Computed values

When La6Co12PdZn4 in Im-3m is calculated with DFT (PBE), the V/N is 17.3 Å³ per atom.